r2SCAN meta-GGA run on Rh [Fm-3m], cleavage fracture on a (111) plane decorated with Pd_Rh substitutional defects, palladium sheet concentration 4.0/nm², equivalent to 1 in every 4 primitive planar cells, neutral supercell, split at an interlayer distance of 2.19 Å and then relaxed, Pd on the exposed face (remark: r2SCAN probably overstates the clean faces' magnetism) finished: E_vac − E_F (of the face with Pd) = 5.11 eV